DFT results

When the Fe-Pt-Co-Ni compound Fe$_{4}$Pt$_{6}$CoNi (P4/mmm) (at 2 gigapascals) is calculated with EAM (force field), the volume is 12.7 Å³/atom.